{"compound": "amorphous In-Ga-Zn oxide (In:Ga:Zn = 4:2:3)", "system": "In atom (neighbours O at 2.11, 2.13, 2.19 and 2.23 Å; nearest metal Ga at 3.12 Å; 2.22 Å from the defect) with the most spin in its sphere at an O vacancy with one H 3.1 Å away (charge 0; as H on metal; the missing O was bonded to 1 In, 1 Ga and 2 Zn; the metals nearest to the vacant site are Zn at 1.9 Å, In at 2.2 Å, In at 2.4 Å, Ga at 2.7 Å and Ga at 3.4 Å)", "method": "r²SCAN", "remark": "not checked against measurements; a learned potential made the glass; it may ionize in a larger cell; this method's Ga and In couplings were 30 to 70% too small in two measured radicals; the isotropic part lacks core polarization; this form is never the stable one in HSE06", "¹¹⁵In isotropic hyperfine coupling constant [MHz]": 3147, "¹¹⁵In hyperfine coupling tensor principal component (smallest in magnitude) [MHz]": 3080, "principal value of A(¹¹⁵In) with the second-largest magnitude [MHz]": 3085, "A_max(¹¹⁵In) (hyperfine principal value of largest magnitude) [MHz]": 3274}
{"compound": "a-InGaZnO4 (cooling rate 270 K/ps)", "system": "In atom (neighbours O at 2.10, 2.12, 2.15, 2.17 and 2.25 Å; H at 2.30 Å; nearest metal Zn at 3.07 Å; 2.28 Å from the defect) at an O vacancy holding one H (charge 0; as H on metal; the missing O was bonded to 2 In, 1 Ga and 1 Zn; nearest metals Ga at 1.8 Å, Zn at 2.0 Å, In at 2.3 Å, In at 3.6 Å and In at 3.7 Å)", "method": "r²SCAN", "remark": "not checked against measurements; a learned potential made the glass; this method's Ga and In couplings were 30 to 70% too small in two measured radicals; the isotropic part lacks core polarization; this form is never the stable one in HSE06", "¹¹⁵In isotropic hyperfine coupling constant [MHz]": 80.3, "¹¹⁵In hyperfine coupling tensor principal component (smallest in magnitude) [MHz]": 78.2, "principal value of A(¹¹⁵In) with the second-largest magnitude [MHz]": 78.8, "A_max(¹¹⁵In) (hyperfine principal value of largest magnitude) [MHz]": 83.9}
{"compound": "amorphous In-Ga-Zn oxide (In:Ga:Zn = 2:3:1)", "system": "In atom (neighbours O at 2.08, 2.11, 2.13, 2.25, 2.31 and 2.35 Å; nearest metal Ga at 3.00 Å; 6.2 Å from the defect) at an O vacancy holding one H (charge 0; as H on metal; the missing O was bonded to 1 In, 2 Ga and 1 Zn; nearest metals Ga at 1.8 Å, Ga at 2.2 Å, In at 2.4 Å, Zn at 2.9 Å and Ga at 3.6 Å)", "method": "HSE06 on r²SCAN geometries", "remark": "not checked against measurements; a learned potential made the glass; it may ionize in a larger cell; this method's Ga and In couplings were 30 to 70% too small in two measured radicals; the isotropic part lacks core polarization; this form is never the stable one in HSE06", "¹¹⁵In isotropic hyperfine coupling constant [MHz]": 101, "¹¹⁵In hyperfine coupling tensor principal component (smallest in magnitude) [MHz]": 100, "principal value of A(¹¹⁵In) with the second-largest magnitude [MHz]": 100, "A_max(¹¹⁵In) (hyperfine principal value of largest magnitude) [MHz]": 103}